DFT results

MS0 predicts that a substitutional silver impurity at the platinum site (Ag_Pt) (next to 1 Au, 10 Pt and 1 Sn) in Pt4AuSn (P21/m, monoclinic) (on 1 of 16 sublattice sites) has a density of states within about 0.4 eV of the Fermi level of 0.503 states/eV per atom.
PBEsol predicts that neutral antisite selenium on the tin sublattice (Se_Sn) in Sc4SnC2Se (P-6m2, hexagonal) (32-atom simulation cell) has a density of states within about 0.4 eV of the Fermi level of 0.249 states/eV per atom.